DFT results

| compound | symmetry | case | functional | remark | result |
|---|---|---|---|---|---|
| a-InGaZnO4 (low density, 5.53 g/cc) | - | Zn atom (bonded to 4 O; 3.10 Å from the defect) at interstitial H (charge +1; as a hydroxyl; nearest metals In at 2.6 Å, In at 2.6 Å, Ga at 2.8 Å, Zn at 3.1 Å and In at 3.1 Å) | HSE06 on r²SCAN geometries | such values missed their lab check; a learned potential made the glass; includes a lasting rearrangement of the glass | quadrupole coupling C_Q of ⁶⁷Zn 24.8 MHz |
| diamond cubic Si | Fd-3m | Sn on Si's site next to a vacancy of Si, charge -1, spin 1/2, about C2h symmetry, nucleus: Si with 4 Si at 2.35 to 2.36 Å, 3.89 Å from the atom with the most spin, mean of 4 alike | r²SCAN on HSE06 geometries | sensitive to the k-mesh | net spin on the atom (in its Voronoi cell) 0.017 electrons |
| Ir(111) with adsorbed CH3CH2CH2CH3 | - | - | detailed balance with unit sticking on optB88-vdW//rev-vdW-DF2 | the same calculation in rev-vdW-DF2 missed its lab check on binding energies | log10 of the desorption rate constant in s⁻¹ (200 °C) 9.4; log10 of the desorption rate constant in s⁻¹ (300 °C) 10.5; log10 of the desorption rate constant in s⁻¹ (400 °C) 11.2 |
| the reaction SiCl4* → SiCl3* + Cl* on Ru(0001) | - | - | RPBE//rev-vdW-DF2 | the reactant is unbound in this method, so this means little | activation barrier from the adsorbed reactant 0.39 eV |
| amorphous SiO2 surface with an OH density of 4.1 nm⁻² | - | inhibitor layer of aniline (bound by aniline + OH* → C6H6N* + H2O), supercell area of 1.45 nm² | optB88-vdW//r²SCAN+rVV10 | r2SCAN+rVV10 missed its lab check on layers' densities and losses; one patch of a glass that a learned potential made; the full layer is unfavourable at 200 °C and 100 Pa; the slab has a lower form; this layer may not form | reaction energy per added molecule (from 2.8 to 3.4 per nm²) 0.15 eV; reaction energy per added molecule (from 3.4 to 4.1 per nm²) 0.56 eV |
| amorphous HfO2 with 6.7 OH per nm² | - | reaction O-H* + MoOF4 → O-MoF4(OH)*, 1.19 nm² cell | rev-vdW-DF2//r²SCAN+rVV10 | r2SCAN+rVV10 missed its lab check on barriers; a higher saddle may lie on the way; one patch of a glass that a learned potential made; other bonds change too; the saddle may be that of another motion | transition-state energy (relative to the separated reactants) -0.70 eV |
| HfZrO4 | Pc | complex of a vacant oxygen site and oxygen-site fluorine, polar orthorhombic phase, Hf and Zr in alternate (001) planes, charge 0, spin 1/2, on the O site with 2 Hf and 1 Zr at a mean 2.11 Å and the O site with 2 Hf and 2 Zr at a mean 2.19 Å, about C1 symmetry, nucleus: Zr with 6 O at 2.05 to 2.27 Å, 3.53 Å from the atom with the most spin | HSE06 | hardly checked against measurements for such a metal; much of the isotropic part may be the PAW potential's error; the isotropic part is numerically unsure by about 3 MHz; the orbital term is left out, and may be large; the isotropic part lacks core polarization | isotropic ⁹¹Zr hyperfine coupling a -17.5 MHz |
| pre-reactive complex for gas-phase ligand exchange between ZrCl4 and SiH(CH3)3 to form ZrHCl3 and SiCl(CH3)3 | - | S = 0 | ωB97X-D3(BJ) | - | entropy at 298 K and 1 bar relative to the separated reactants -138.1 J/(mol K); total Hirshfeld charge on the first reactant's atoms -0.12 e |
| monoclinic HfO2(010) between TiN(001) electrodes with 3.7 more O per nm² | - | Hf atom (bonded to 5 O at 1.97 to 2.29 Å and 1 F at 2.10 Å; bonded to the added F; 3.0 Å into the monoclinic HfO2(010) from the electrode's outer plane) at interstitial F (2.6 Å into the monoclinic HfO2(010) from the electrode's outer plane) in a stack | LAK ΔSCF on r²SCAN geometries | atoms' shifts narrowly missed their lab check; one small model of the interface; includes a wider rearrangement of the stack; the oxide's binding energies are probably too high | difference of the Hf 4f binding energy from that of gaseous HfF4 (the solid's counted from the Fermi level, and the gas's from the vacuum level) -8.21 eV |
| layer of atomic O on the Si-terminated NiSi2(111) surface | - | O at a coverage of 5.9 × 10¹⁸ atoms m⁻² | r²SCAN+rVV10 on rescaled rev-vdW-DF2 geometries | the same calculation in rev-vdW-DF2 missed its lab check on pure metals; the layer reconstructs the surface, and other reconstructions may be lower; metastable, as a structure with a displaced host atom lies lower | mean adsorption energy per O atom (O taken from gaseous H2O minus H2, negative if exothermic) -0.45 eV |
| Li–Co pair (neutral atoms, isolated) | - | unrestricted formalism, lowest electronic state obtained | scalar-relativistic r²SCAN | - | net number of unpaired spins (0.3 Å apart) 0.00; net number of unpaired spins (0.35 Å apart) 0.00; net number of unpaired spins (0.4 Å apart) 0.00; net number of unpaired spins (0.45 Å apart) 0.00; net number of unpaired spins (0.5 Å apart) 0.00; net number of unpaired spins (0.6 Å apart) 0.00 |
| amorphous Al2O3 surface with an OH density of 7.2 nm⁻² | - | reaction C6H6O3P* + H* → C6H6 + HO3P* at a full inhibitor layer of phenylphosphonic acid (bound by PhPO3H2 + OH* → PC6H6O3* + H2O; 3.6 per nm²), supercell area of 1.11 nm² | transition-state theory on ωB97M-V//r²SCAN+rVV10 | r2SCAN+rVV10 missed its lab check on layers' densities and losses; one patch of a glass that a learned potential made; the slab has a lower form | Arrhenius activation energy of desorption of the gaseous product (250 °C) 0.49 eV; log10 of the rate constant of desorption of the gaseous product in s⁻¹ (250 °C) 10.2 |
| beta-Si3N4 | P63/m | complex of interstitial hydrogen and a vacant nitrogen site, charge -1, spin 1/2, on the N site with 3 Si at a mean 1.74 Å, about C1 symmetry, nucleus: H with 2 Si at 1.58 to 1.71 Å, part of the defect, 1.58 Å from the atom with the most spin | r²SCAN on HSE06 geometries | this charge is never the stable one | isotropic ¹H hyperfine coupling a 19.1 MHz; axial ¹H hyperfine coupling b (A∥ = a + 2b) -7.20 MHz; net spin on the atom (in its Voronoi cell) 0.079 electrons |
| bare Mo(110) | - | reaction MeSO3H → O3SMe* + H* (by O-H scission; MeSO3H = methanesulfonic acid), 1.12 nm² cell, gas at 10 Pa | transition-state theory on optB88-vdW//r²SCAN+rVV10 | r2SCAN+rVV10 missed its lab check on sticking probabilities; a lower, reacted state exists; an upper limit; no saddle was found | log10 of the net rate per site in s⁻¹, ignoring competing reactions (150 °C) 4.4; log10 of the net rate per site in s⁻¹, ignoring competing reactions (250 °C) 4.4; log10 of the net rate per site in s⁻¹, ignoring competing reactions (350 °C) 4.3; log10 of the net rate per site in s⁻¹, ignoring competing reactions (450 °C) 4.3 |